Calculated properties

Li2InNiF8 (Cmmm), at 3 GPa by DFT-r2SCAN (remark: doubtful) -> electron effective mass 3.05 m_e
HfPtS4 (P1), at 3 GPa by r2SCAN+rVV10 -> electron effective mass 0.67 m_e
Ag2MgSiO4 (I-4), at 2 GPa by SCAN -> electron effective mass 0.39 m_e
SnSe (I4/m), -1.6% biaxial strain in the (001) plane by DFT-r2SCAN -> electron effective mass 0.45 m_e
C6H6BFO2 (P21/c), biaxially strained by +2% in the (010) plane, cell otherwise fixed by r2SCAN+D3(BJ) (remark: doubtful) -> electron effective mass 3.59 m_e
C9H5N (P-1), (001) plane strained biaxially by +1.5% by r2SCAN+D3(BJ) -> electron effective mass 2.03 m_e
cotunnite HfO2 (Pnma), (001) plane strained biaxially by +3% by DFT-PBEsol -> electron effective mass 0.82 m_e
MgAl2SnO6 (R3) by DFT-HSE06 -> electron effective mass 0.39 m_e